{"formula": "ion-pair dissociation of gaseous Ir(PH3) into Ir⁻ and PH3⁺ by electron impact", "xc": "CCSD(T)//ωB97X-D3(BJ)", "remark": "not checked against measurements", "thermodynamic threshold energy at 0 K [eV]": 10.33}
{"formula": "dissociative electron ionisation of an isolated ReO2F2 molecule into ReO2F⁺, atomic fluorine and 2 outgoing electrons", "xc": "B2GP-PLYP-D3(BJ)//ωB97X-D3(BJ)", "remark": "not checked against measurements", "thermodynamic threshold energy at 0 K [eV]": 14.35}
{"formula": "H atom elimination from MoHCl3 upon gas-phase electron capture to leave the MoCl3⁻ anion", "xc": "CCSD(T)//ωB97X-D3(BJ)", "remark": "not checked against measurements", "thermodynamic threshold energy at 0 K [eV]": -0.08}
{"formula": "gas-phase ion-pair formation e⁻ + Zr(SMe)4 → Zr(SMe)3⁺ (rearranged) + SMe⁻ + e⁻", "xc": "B2GP-PLYP-D3(BJ)//ωB97X-D3(BJ)", "remark": "not checked against measurements", "thermodynamic threshold energy at 0 K [eV]": 8.28}
{"formula": "gas-phase EI fragmentation pathway ReO2F2 + e⁻ → ReOF2 + O⁺ + 2e⁻", "xc": "PBE0-D3(BJ)//ωB97X-D3(BJ)", "remark": "not checked against measurements", "thermodynamic threshold energy at 0 K [eV]": 19.47}
{"formula": "gas-phase dissociative ionization e⁻ + VMe2 → VMe + CH3⁺ + 2 e⁻", "xc": "PBE0-D3(BJ)//ωB97X-D3(BJ)", "remark": "not checked against measurements", "thermodynamic threshold energy at 0 K [eV]": 12.34}
{"formula": "gas-phase dissociative ionization e⁻ + Zr(OMe)4(OH2) → Zr(OMe)3(OH2)⁺ + OCH3 + 2 e⁻", "xc": "ωB97M-V//ωB97X-D3(BJ)", "remark": "not checked against measurements", "thermodynamic threshold energy at 0 K [eV]": 9.36}
{"formula": "polar dissociation of an isolated SnHI molecule to SnI⁺ and H⁻ by electron impact", "xc": "B2GP-PLYP-D3(BJ)//ωB97X-D3(BJ)", "remark": "not checked against measurements", "thermodynamic threshold energy at 0 K [eV]": 8.80}
{"formula": "the gas-phase dissociative ionization e⁻ + LaMe2(OH) → LaMe(OH) + CH3⁺ + 2 e⁻", "xc": "CCSD(T)//ωB97X-D3(BJ)", "remark": "not checked against measurements", "thermodynamic threshold energy at 0 K [eV]": 12.39}
{"formula": "the gas-phase dissociative ionization e⁻ + SiMe2Br → SiMeBr + CH3⁺ + 2 e⁻", "xc": "B2GP-PLYP-D3(BJ)//ωB97X-D3(BJ)", "remark": "not checked against measurements", "thermodynamic threshold energy at 0 K [eV]": 12.17}
{"formula": "gas-phase dissociative electron attachment e⁻ + BMe3(AsH3) → BMe2(AsH3)⁻ (rearranged) + CH3", "xc": "r2SCAN-D4//ωB97X-D3(BJ)", "remark": "not checked against measurements", "thermodynamic threshold energy at 0 K [eV]": 0.35}
{"formula": "the gas-phase dissociative ionization e⁻ + Ga(NH3) → Ga + NH3⁺ + 2 e⁻", "xc": "CCSD(T)//ωB97X-D3(BJ)", "remark": "not checked against measurements", "thermodynamic threshold energy at 0 K [eV]": 10.45}
{"formula": "the gas-phase dissociative ionization e⁻ + SiH2F → SiHF⁺ + H + 2 e⁻", "xc": "B2GP-PLYP-D3(BJ)//ωB97X-D3(BJ)", "remark": "not checked against measurements", "thermodynamic threshold energy at 0 K [eV]": 11.80}
{"formula": "gas-phase ion-pair formation e⁻ + GeMe3Br → GeMe3⁺ + Br⁻ + e⁻", "xc": "r2SCAN-D4//ωB97X-D3(BJ)", "remark": "not checked against measurements", "thermodynamic threshold energy at 0 K [eV]": 6.89}
{"formula": "the gas-phase dissociative electron attachment e⁻ + CdBr2 → CdBr + Br⁻", "xc": "CCSD(T)//ωB97X-D3(BJ)", "remark": "not checked against measurements", "thermodynamic threshold energy at 0 K [eV]": 0.13}
{"formula": "gas-phase dissociative electron attachment e⁻ + Al(tBu)Cl2 → AlCl2 + tBu⁻", "xc": "B2GP-PLYP-D3(BJ)//ωB97X-D3(BJ)", "remark": "not checked against measurements", "thermodynamic threshold energy at 0 K [eV]": 3.12}
{"formula": "polar dissociation of an isolated CClBrI2 molecule to CClBrI⁺ and I⁻ by electron impact", "xc": "B2GP-PLYP-D3(BJ)//ωB97X-D3(BJ)", "remark": "not checked against measurements", "thermodynamic threshold energy at 0 K [eV]": 6.41}
{"formula": "the gas-phase dissociative electron attachment e⁻ + PtO → Pt + O⁻", "xc": "B2GP-PLYP-D3(BJ)//ωB97X-D3(BJ)", "remark": "not checked against measurements; includes a large, rough spin-orbit shift; a ground state's spin is unsure", "thermodynamic threshold energy at 0 K [eV]": 2.70}
{"formula": "gas-phase dissociative ionization e⁻ + InMe(iPr) → InMe + iPr⁺ + 2 e⁻", "xc": "PBE0-D3(BJ)//ωB97X-D3(BJ)", "remark": "not checked against measurements", "thermodynamic threshold energy at 0 K [eV]": 8.07}
{"formula": "the gas-phase dissociative ionization e⁻ + Al(CF3) → Al + CF3⁺ + 2 e⁻", "xc": "r2SCAN-D4//ωB97X-D3(BJ)", "remark": "not checked against measurements", "thermodynamic threshold energy at 0 K [eV]": 11.89}
{"formula": "polar dissociation of an isolated TeBr3 molecule to TeBr2⁺ and Br⁻ by electron impact", "xc": "ωB97M-V//ωB97X-D3(BJ)", "remark": "not checked against measurements", "thermodynamic threshold energy at 0 K [eV]": 6.30}
{"formula": "the gas-phase dissociative electron attachment e⁻ + EtOH → CH2OH + CH3⁻", "case": "parent molecule: ethanol", "xc": "B2GP-PLYP-D3(BJ)//ωB97X-D3(BJ)", "remark": "not checked against measurements", "thermodynamic threshold energy at 0 K [eV]": 3.63}
{"formula": "gas-phase dissociative ionization e⁻ + ZnMePh → ZnMe⁺ + Ph + 2 e⁻", "xc": "B2GP-PLYP-D3(BJ)//ωB97X-D3(BJ)", "remark": "not checked against measurements", "thermodynamic threshold energy at 0 K [eV]": 10.82}
{"formula": "gas-phase dissociative electron attachment e⁻ + SbMe2 → SbMe + CH3⁻", "xc": "ωB97M-V//ωB97X-D3(BJ)", "remark": "not checked against measurements", "thermodynamic threshold energy at 0 K [eV]": 2.24}